| crystal | symmetry | system | theory | remark | result |
|---|---|---|---|---|---|
| Si(100)-(2×1), with one OH and one H on each dimer, and every OH on the same side of the row | - | C atom (in a molecule with no bond to the surface; bonded to 3 H and Si; one of 3 alike) of intact adsorbed SiMe3(OEt), coverage 0.85 per nm² | r2SCAN ΔSCF on r2SCAN+rVV10 geometries | not checked against measurements; the surface is metastable, as it has a lower form | core-level C 1s binding-energy shift (relative to C bonded to 3 H and Si in gaseous SiMe3(OEt)) -0.25 eV; initial-state part of the C 1s shift (relative to C bonded to 3 H and Si in gaseous SiMe3(OEt)) 0.73 eV; final-state (screening) part of the C 1s shift (relative to C bonded to 3 H and Si in gaseous SiMe3(OEt)) -0.98 eV |
| Ge(111) saturated with one H on every outermost Ge atom | - | reaction Ge-H* + TiCl4 → Ge-TiCl3* + HCl (ligand exchange on a hydrogen-ended surface), 1.25 nm² slab cell | r2SCAN+rVV10 | - | ZPE(TS) − ZPE(adsorbed state) -0.07 eV; zero-point energy correction to the transition-state energy relative to the separated reactants -0.06 eV; ZPE shift of the initial-state adsorption energy (before reaction) 0.01 eV; ΔZPE of reaction (separated reactants → separated products) -0.04 eV |
| amorphous indium gallium oxide with an atomic In:Ga ratio of 3:1 | - | O atom (bonded to 3 In and 1 Ga; 3.11 Å from the defect) at an O vacancy (charge 0; the missing O was bonded to 2 In and 1 Ga; nearest metals In at 1.6 Å, Ga at 1.6 Å, In at 2.3 Å, In at 3.2 Å and Ga at 3.5 Å) | LAK on r2SCAN geometries | such values missed their lab check; a learned potential made the glass | oxygen-17 quadrupolar coupling C_Q 2.95 MHz |
| interstitial C near the a-Al₂O₃/a-InGaZn₄O₇ interface | - | 0.1 Å into the amorphous Al2O3 from interface 2, bonded to 2 O + 1 Zn at charge +3, bonded to 1 Ga + 1 O + 1 Zn at charge 0 | HISS | one site in one model; includes a wider rearrangement of the stack; the defect moves or rebonds away from this site; the same calculation in HSE06 missed its lab check | effective correlation energy U (negative for negative-U behavior), charge state +2 4.50 eV; effective correlation energy U (negative for negative-U behavior), charge state +1 -2.00 eV |
| Al3 Ir1 | P6₃/mmc, No. 194 | defect formed when N substituted on the Al site rearranges, starting from the Al site at Wyckoff position 4f | LAK + defect scattering theory | not checked against measurements; the lattice has imaginary phonons in one or more functionals; may not be converged with the cell's size; a host atom left its site as it relaxed; may depend on the cell's size | Δρ0,avg/c in the dilute limit 77.0 μΩ cm per at.% |
| fluorinated (1̄11) surface of monoclinic HfO₂ with 18.3 F atoms per nm² | - | surface F atom (bonded to 2 Hf; 0.3 Å below the adsorbate-free surface's top heavy atom; one of 2 alike) beside intact adsorbed SiMe3(OMe), surface coverage 0.76 nm⁻² | HSE06 ΔSCF on r2SCAN+rVV10 geometries | its lab check passed, but had no case like this; the surface is metastable, as it has a lower form; a bond of the surface opens | F 1s binding energy (referenced to the vacuum level of the adsorbate-free surface, calibrated to one measured line) 692.41 eV |
| first transition state in the aqueous cleavage of the Sn-O bond of Sn(OH)3-OGa(OH)2(H2O) (a cluster model of an oxide of In, Ga, Zn or Sn, such as IGZO or ITO) by HF | - | 3 further explicit waters, etchant at 1 mol/L, a path on which the metal first binds the new group; at this point: Sn-F forms and H transfer | ωB97M-V/SMD//B3LYP-D4 | - | Sn-O Wiberg bond order (bond to the leaving group) 0.37; intrinsic atomic orbital partial charge on the central tin atom 1.98 e; IAO charge on the leaving O -0.83 e; Sn-F WBO (bond being formed) 0.04 |
| Al(acac)(CH₃)₂(a) = Al(acac)(CH₃)(a) + CH₃(a) on Pt(111) | - | acac: acetylacetonate | harmonic transition-state theory on RPBE//rev-vdW-DF2 | - | log₁₀(k_−1/s⁻¹), reverse step, per site with θ = 1 for each reacting adsorbate, T = 300 °C -3.4; log10 of the reactive uptake coefficient per gas-surface collision at T = 300 °C -13.7 |